Computed values

compound, space group, case, method, remark, result
SiC, F-43m, "N on Si's site at the Si core of the 90° Shockley partial, Burgers vector 1/6⟨112⟩, line along ⟨110⟩, glide plane (111), core structure: glide set, with the double-period reconstruction, one defect per 12.3 Å of line", dielectric-dependent r²SCAN hybrid on r²SCAN geometries, "the same calculation in r2SCAN missed its lab check in Si; the core shifts or is rebuilt, so it depends on the defects' spacing", binding energy to the dislocation in charge state +1 (positive = attractive) 2.99 eV
elemental silicon (Si), "Fd3̄m, no. 227", "lead on the silicon site at the undissociated 60° dislocation, Burgers vector 1/2⟨110⟩, line along ⟨110⟩, glide plane (111), core structure: glide set, with a 5/7 ring and its core atoms paired along the line, one defect per 15.4 Å of line", dielectric-dependent r²SCAN hybrid on r²SCAN geometries, the same calculation in r2SCAN missed its lab check, binding energy to the dislocation in charge state 0 (positive = attractive) 1.02 eV